First-principles data

According to LAK on r²SCAN geometries, an O atom (bonded to 1 In, 1 Ga and 1 Zn; 3.78 Å from the defect) at interstitial H (charge -1; as a hydroxyl; nearest metals In at 2.7 Å, In at 2.8 Å, Ga at 3.2 Å, In at 3.5 Å and Zn at 3.5 Å) in a-InGaZnO₄ model prepared by cooling at 270 K/ps (remark: such values missed their lab check; a learned potential made the glass; it may ionize in a larger cell; metals trap two of the electrons, and in HSE06 such forms are almost never as stable as charge +1) has a quadrupole coupling C_Q of ¹⁷O of 4.13 MHz.